Calculations on SnSi4Ge4C (Cm, #8) with mBEEF (remark: doubtful: it includes the strain energy of another functional's geometry) yield an energy of mixing ΔE_mix (reference states: SnSi8C and SnGe8C, both in space group Cm) of -19.61 meV per atom.
Calculations on SnSi2Ge6C (Cm, #8) with BLYP (remark: doubtful: it includes the strain energy of another functional's geometry) yield an energy of mixing ΔE_mix (reference states: SnSi8C and SnGe8C, both in space group Cm) of 19.03 meV per atom.